Calculated properties

When Ru2Al3 (space group I4/mmm, No. 139) (Os2Al3-type crystal, [110] tensile test, cell otherwise free to relax) is calculated with r2SCAN (remark: past the first instability in r2SCAN), the interatomic distance of the most elongated Ru-Al neighbor pair at 10% strain in tension is 2.695 Å, the interatomic distance of the most elongated Ru-Al neighbor pair at 12.5% strain in tension is 2.745 Å, the interatomic distance of the most elongated Ru-Al neighbor pair at 15% strain in tension is 2.796 Å, the interatomic distance of the most elongated Ru-Al neighbor pair at 17.5% strain in tension is 2.846 Å, the interatomic distance of the most elongated Ru-Al neighbor pair at 20% strain in tension is 2.897 Å and the interatomic distance of the most elongated Ru-Al neighbor pair at 22.5% strain in tension is 2.947 Å.